Simulation summary

Se$_{3}$TeTiZr in No. 156, substitutional gallium on the titanium site, 1-in-4 replacement | LDA (remark: doubtful: it includes the strain energy of another functional's geometry) | substitutional energy: 2.4 eV
Pd$_{5}$Se$_{2}$ in No. 2, substitutional phosphorus on the selenium site, 1-in-8 replacement | r2SCAN | substitutional energy: -1.0 eV